Computed values

According to ωB97X-D3(BJ), the transition state of the gas-phase ligand exchange InF3 + SiCl(CH3)3 → InClF2 + SiF(CH3)3 (singlet path) has a length of the developing silicon–fluorine bond of 2.03 angstrom and a Si–F Mayer bond order (forming bond) of 0.41.